Calculated properties

[RPBE on rescaled r2SCAN geometries] TiAlN2 [I41/amd], interstitial P, P takes a site of N and pushes that atom out, under 1 bar of P2, if no compound forms (remark: not checked against measurements; the small cell strains the interstitial, raising its energy): log10 of the phosphorus solubility (atoms per host atom) at 100 °C = -90.4, log10 of the phosphorus solubility (atoms per host atom) at 400 °C = -52.4, log10 of the phosphorus solubility (atoms per host atom) at 800 °C = -34.6